m-hafnium oxide, substitutional nitrogen on the oxygen site neighboring substitutional tantalum on the hafnium site (N_{O}–Ta_{Hf}), 4-fold Hf-coordinated O site, mean distance 2.20 Å, total magnetic moment 0 μB for q = 0 and 1 μB for q = -1; DD-r2SCAN (remark: the host also self-traps holes; such values missed their lab check); FWHM at 0 K of the luminescence from hole capture by a centre of charge -1 0.54 eV